{"compound": "HfFeZn4", "space_group": "F-43m, no. 216", "system": "Ti replacing Hf (TiHf), substituted fraction x = 1/4", "method": "HSEsol", "remark": "doubtful: a missing or small moment may come from starting with too little spin, or none", "calculated maximum bandgap in the neighbourhood of the Fermi energy [eV]": 0.393, "calculated energy gap between occupied and unoccupied states [eV]": 0.393}
{"compound": "Ru6Pt", "space_group": "C2/m, no. 12", "method": "vdW-DF", "mean density of states in a window of roughly ±0.2 eV centred on E_F [states/eV per atom]": 1.019}
{"compound": "InGa3Al3N7", "space_group": "R3m", "system": "neutral Ga vacancy (site 2 of 3), 42-atom cell", "method": "r2SCAN+rVV10", "calculated maximum bandgap in the neighbourhood of the Fermi energy [eV]": 0.379, "calculated energy gap between occupied and unoccupied states [eV]": 0.366}
{"compound": "VOF2", "space_group": "Pnn2", "method": "DFT-HSE06", "remark": "doubtful", "calculated maximum bandgap in the neighbourhood of the Fermi energy [eV]": 3.486}